Cl2Ga2O5Sr3 in #19 by r²SCAN shifted to the HSE06 gap => refractive index at 589 nm (along a) 1.75, refractive index at 589 nm (along b) 1.76, refractive index at 589 nm (along c) 1.76